| crystal | space group | case | method | remark | surface energy [J/m2] |
|---|---|---|---|---|---|
| monoclinic AlAsInP | Pm, #6 | (010) surface, film thickness 10.2 Å | DFT (PBE) | doubtful: it includes the strain energy of another functional's geometry | 0.63 |
| YSc2InN4 | I4/mmm | (100) surface, 11.6 Å film | r2SCAN meta-GGA | - | 1.08 |
| tetragonal BeTa2 | I4/mcm, #140 | (101) surface, film thickness 7.5 Å | MACE-MPA-0 (machine-learned potential) | - | 2.44 |
| orthorhombic CoP | Pnma, #62 | (100) surface, film thickness 10.0 Å | DFT (PBEsol) | - | 2.33 |